DFT results

At the HISS level, the Ti-vacancy pair (Ti_Si–v_C) in 4H-carborundum (at the h site of C and the k site of Si, spin moment 0 μB in charge state +2 and 1 μB in charge state +1) shows a mass-weighted structural difference ΔQ = (Σ m_i ΔR_i²)^½ between charge states +2 and +1 of 1.34 amu^½ Å and a largest atomic displacement between the +2 and +1 charge states of 0.15 Å.